Crystal; Space group; Case; Theory; Remark; Isotropic ⁹¹Zr hyperfine coupling a [MHz]
baddeleyite (zirconium oxide); -; Ca–Ti defect pair (CaZr–TiZr), charge -1, spin 1/2, about C1 symmetry, nucleus: Zr with 7 O at 1.99 to 2.35 Å, 2.19 Å from the atom with the most spin; hybrid DFT (HSE06); "this charge is never the stable one; the isotropic part is numerically unsure by about 3 MHz; the isotropic part lacks core polarization"; 13.1
ordered Hf₀.₅Zr₀.₅O₂; #7; La–N defect pair (LaHf–NO), polar orthorhombic phase, Hf and Zr in alternate (001) planes, charge +1, spin 1/2, on the O site with 2 Hf and 2 Zr at a mean 2.19 Å, about C1 symmetry, nucleus: Zr with 7 O at 2.00 to 2.38 Å and 1 N at 2.15 Å, 2.15 Å from the atom with the most spin; PBEsol on HSE06 geometries; "this charge is never the stable one; the isotropic part is numerically unsure by about 3 MHz; the isotropic part lacks core polarization"; 8.45